compound & symmetry & case & functional & remark & result \\
\hline
Al atom dissolved interstitially in amorphous Ge2As3Se5 & - & charge +3, Fermi level at the gap centre, ⟨lowest-energy site⟩ averaged over the simulation cells & r2SCAN+rVV10 on r2SCAN geometries & not checked against measurements; a learned potential made the glass; the guest binds to a flaw of the glass in some cells & solution energy with respect to elemental bulk Al 0.50 eV; solution energy with a gas-phase Al atom as reference -3.23 eV \\
HfN & Fm-3m, #225 & Hf-site Fe & RPBE on r2SCAN geometries & not checked against measurements & dissolution energy of Fe with elemental bulk Fe and Hf as reference states 2.80 eV \\
NbN & P-6m2, #187 & Li at an interstitial site & RPBE on r2SCAN geometries & not checked against measurements & Li defect formation energy (reference: elemental bulk Li) 2.71 eV \\
Ir atom dissolved interstitially in amorphous Zn2SiO4 & - & charge +1, Fermi level at the gap centre, ⟨lowest-energy site⟩ averaged over the simulation cells & r2SCAN+rVV10 on r2SCAN geometries & not checked against measurements; a learned potential made the glass & solution energy with respect to elemental bulk Ir 2.11 eV; solution energy with a gas-phase Ir atom as reference -5.47 eV \\